DFT results

Compound  Space group  System  Functional  Remark  Result  experiment
Mn-In compound Mn2In3  P4/m  on the lattice of Ti2In3  MACE-MPA-0 (machine-learned potential)  -  Voigt–Reuss–Hill shear modulus 17.20 GPa; isotropic Young's modulus in the Voigt–Reuss–Hill (VRH) scheme 46.60 GPa; elastic stiffness coefficient c11 81.27 GPa; elastic stiffness coefficient c12 49.91 GPa; elastic stiffness coefficient c13 37.40 GPa; elastic stiffness coefficient c33 71.81 GPa  -
Co-Cu-Ag-Pt compound Co2Cu4AgPt  Pmm2  -  MACE-MPA-0 (machine-learned potential)  -  compression modulus 139 GPa  -
Ir-Co-Cu-Al compound IrCo2CuAl4  R-3m  -  PBEsol  -  density of states N(E) averaged over approximately EF ± 0.2 eV 0.592 states/eV per atom  -
Sc8AsP3Te4  R-3m  -  r²SCAN+SOC  -  atomic volume 22.2 Å^3/atom  -
Ba5Cd  C2/m  -  PBEsol  -  compression modulus 11 GPa  -
Co7Pd2  P-31m  -  PET-OMat-S (machine-learned potential)  -  compression modulus 162 GPa  -
Cd4PbS5  R3m  -  PET-MAD-S 1.6 (machine-learned potential)  -  enthalpy of formation -0.74 eV atom⁻¹  -
brucite-type H2NiO2  -  -  rev-vdW-DF2  -  cell parameter a 3.143 Å; c-axis lattice parameter 4.445 Å; calculated density 4.049 g/cm^3; ⟨dNN⟩ 1.198 Å  a = 3.117, c = 4.595 Å, density = 3.95 g/cm³ (theophrastite, calculated from X-ray cell)
MoSn3S5Se3  Cm  -  mBEEF  doubtful: it includes the strain energy of another functional's geometry  enthalpy of formation -0.32 eV atom⁻¹  -
GeTe2  P63mc  -  SevenNet-l3i5 (machine-learned potential)  doubtful: it includes the strain energy of another functional's geometry  enthalpy of formation 0.04 eV atom⁻¹  -
In4Al2Sb3As3  P-4m2  +1.2% biaxial strain in the (001) plane  PBEsol  -  total energy per atom referenced to zero strain 1.861 meV/atom; half-trace of the in-plane stress tensor (compression negative) 0.839 GPa  -
Fe-Ir-Pt-Ni compound Fe3Ir2Pt4Ni3  P2/m  -  EV93  -  density of states N(E) averaged over approximately EF ± 0.4 eV 0.832 states/eV per atom; spin polarization near the Fermi level -16.75 %; highest spin moment of any atom 3.163 μB  -